Simulation summary

DFT (r2SCAN) predicts that Ca(BH₄)₂ (I4/m, no. 87) has a volume of 9.4 Å³/atom. DFT (r2SCAN) gives HfTaIr₄B₄ (P1, no. 1) a crystal density of 16.58 g/cm3, an E_coh of 7.40 eV/atom and a total DOS at the Fermi energy of 0.33 per eV per atom.